Computed values

crystal & symmetry & method & remark & relative permittivity εr (electronic contribution, averaged over directions) & mean long-wavelength refractive index \\
\hline
lithium bismuthate (LiBiO3) & R3c & DFT (PBEsol) & doubtful & 6.779 & 2.604 \\
Rb2Sn2O3 (rubidium tin oxide) & R-3m & DFT (PBEsol) & doubtful & 5.247 & 2.291 \\